Calculated properties

Ta3NbO10 (Pm)
functional: DFT-LDA
Ta2O5–Nb2O5 mixing energy (Pbam endmembers as reference): 0.536 meV atom⁻¹

TaNb3O10 (Pm)
functional: DFT (PBE)
Ta2O5–Nb2O5 mixing energy (Pbam endmembers as reference): 0.758 meV atom⁻¹

NbTaO5 (Pmc21)
functional: DFT-LDA
Ta2O5–Nb2O5 mixing energy (Pbam endmembers as reference): 1.014 meV atom⁻¹